First-principles data

We ran r2SCAN meta-GGA on ordered Hg0.25Zn0.75S0.75Te0.25 (P3m1) and found that its length of lattice vector a is 4.027 angstrom, its lattice parameter c is 13.28 angstrom, its mass per unit volume is 5.523 g/cc and its avg. NN distance r_NN is 2.405 angstrom.
We ran r2SCAN meta-GGA on Rb2HfBr4I2 (C2/m) and found that its length of lattice vector a is 13.74 angstrom, its unit cell dimension b is 7.716 angstrom, its lattice parameter c is 7.821 angstrom, its mass per unit volume is 4.463 g/cc, its avg. NN distance r_NN is 2.896 angstrom and its ∠(a, c) of the conventional cell is 124.1 deg.
We ran r2SCAN meta-GGA on CdSc2In (C2/m) and found that its length of lattice vector a is 7.052 angstrom, its unit cell dimension b is 7.075 angstrom, its lattice parameter c is 3.538 angstrom, its mass per unit volume is 5.968 g/cc, its avg. NN distance r_NN is 3.059 angstrom and its mean separation ⟨d⟩ between cadmium and its 12 closest neighbors is 3.217 angstrom.
We ran r2SCAN meta-GGA on BaCu2GeS3Se (P1) and found that its length of lattice vector a is 6.173 angstrom, its unit cell dimension b is 6.264 angstrom, its lattice parameter c is 6.290 angstrom, its mass per unit volume is 4.617 g/cc, its avg. NN distance r_NN is 2.383 angstrom and its d_min(S–first shell) is 2.223 angstrom.
We ran r2SCAN meta-GGA on chalcopyrite MgSnP2 (+1.2% axial strain in the [110] direction) and found that its length of lattice vector a is 5.936 angstrom, its lattice parameter c is 11.41 angstrom, its mass per unit volume is 3.385 g/cc, its avg. NN distance r_NN is 2.527 angstrom, its d_min(Mg–first shell) is 2.548 angstrom and its d_max from Mg to its first coordination shell is 2.558 angstrom.
We ran r2SCAN meta-GGA on Fr2Li3I5 (C2/m) and found that its length of lattice vector a is 17.17 angstrom, its unit cell dimension b is 4.736 angstrom, its lattice parameter c is 11.05 angstrom, its mass per unit volume is 4.495 g/cc, its avg. NN distance r_NN is 3.018 angstrom and its ∠(a, c) of the conventional cell is 115.1 deg.
When ordered Sn0.25Si0.75 (Pmma) (-2% axial strain in the [001] direction) is calculated with r2SCAN meta-GGA, the length of lattice vector a is 4.015 angstrom, the unit cell dimension b is 4.073 angstrom, the lattice parameter c is 11.30 angstrom, the mass per unit volume is 3.648 g/cc, the avg. NN distance r_NN is 2.424 angstrom and the d_min(Si–first shell) is 2.382 angstrom.
When tetragonal SrHfO3 (I4/mcm) is calculated with r2SCAN meta-GGA, the length of lattice vector a is 5.743 angstrom, the lattice parameter c is 8.294 angstrom, the mass per unit volume is 7.628 g/cc, the avg. NN distance r_NN is 2.183 angstrom, the d_min(O–first shell) is 2.074 angstrom and the d_max from O to its first coordination shell is 2.077 angstrom. As measured, SrHfO3 (perovskite) has a density of 7.74 g/cm³ (from unit-cell volume).
We ran rVV10 on ordered Sn0.5Ge0.5O (P4mm) and found that its length of lattice vector a is 3.776 angstrom, its lattice parameter c is 4.711 angstrom, its mass per unit volume is 5.520 g/cc, its avg. NN distance r_NN is 2.164 angstrom, its d_min(Sn–first shell) is 2.248 angstrom and its d_max from Sn to its first coordination shell is 2.248 angstrom.
We ran r2SCAN meta-GGA on B3N2P (Imm2) (biaxially strained by -1% in the (100) plane) and found that its length of lattice vector a is 2.796 angstrom, its unit cell dimension b is 8.338 angstrom, its lattice parameter c is 3.908 angstrom, its mass per unit volume is 3.333 g/cc, its avg. NN distance r_NN is 1.630 angstrom and its d_min(B–first shell) is 1.581 angstrom.
When In3Ga3As4Sb2 (P3m1) is calculated with r2SCAN meta-GGA, the length of lattice vector a is 4.274 angstrom, the lattice parameter c is 21.03 angstrom, the mass per unit volume is 5.474 g/cc and the avg. NN distance r_NN is 2.572 angstrom.
We ran r2SCAN meta-GGA on AlBNP (P3m1) (-3% axial strain in the [1-100] direction) and found that its length of lattice vector a is 3.092 angstrom, its lattice parameter c is 5.321 angstrom, its mass per unit volume is 3.063 g/cc, its avg. NN distance r_NN is 1.757 angstrom, its d_min(N–first shell) is 1.606 angstrom and its d_max from N to its first coordination shell is 1.606 angstrom.